DFT results

At the r²SCAN+U level, LiO6Si2Ti clinopyroxene (space group C2/c) shows an elastic tensor component C44 of 72.2 GPa, an elastic tensor component C55 of 61.7 GPa, an elastic tensor component C66 of 63.0 GPa, an elastic tensor component C15 of 16.5 GPa, an elastic tensor component C25 of 10.2 GPa and an elastic tensor component C35 of 1.3 GPa. At the r2SCAN level, Cu3PtSr4 (space group Pmm2) shows a bulk modulus B of 34 GPa. At the r2SCAN level, Ag5InSr12 (space group Immm) shows a resistivity–mean free path product along the worst axis of 56.1 ×10⁻¹⁶ Ω m². At the r²SCAN shifted to the HSE06 gap level, AsCuO4 (space group I-4) shows a n⊥c (λ = 589 nm) of 2.78 and a refractive index nc at 589 nm of 2.23. According to r2SCAN, Ga2Hf2Ru3 (space group C2/m) has a reflectivity at 450 nm of 48 %, a reflectivity at 550 nm of 49 %, a reflectivity at 633 nm of 48 % and a reflectivity at 650 nm of 48 %. At the r2SCAN level, Al2CoFeIr2Zr2 (space group P-4m2) shows a closest Co–Al contact distance of 2.69 Å, a closest Fe–Al contact distance of 2.69 Å, a closest Ir–Al contact distance of 2.69 Å, a closest Zr–Fe contact distance of 2.69 Å and a closest Zr–Ir contact distance of 2.69 Å. According to r2SCAN, As4CuIr3Sr2 (space group P-4m2) has an electric field gradient Vzz at Sr of -1.31 ×10²¹ V/m², a strontium electric field gradient (EFG) asymmetry parameter of 0.47, a Sr quadrupolar coupling constant CQ (absolute value) of 9.69 MHz, a highest nuclear quadrupole resonance frequency of strontium of 1.59 MHz, an electric field gradient Vzz at Cu of 1.75 ×10²¹ V/m² and a copper electric field gradient (EFG) asymmetry parameter of 0.00. According to r2SCAN, BiNO5Sr (space group Cm) has a G of 22.9 GPa, a Young's modulus E of 59.3 GPa, a Poisson's ratio ν of 0.29, a ρ of 5.41 g/cm^3, a bulk modulus −V(∂P/∂V) of 46.8 GPa and an elastic anisotropy (universal index) of 0.69.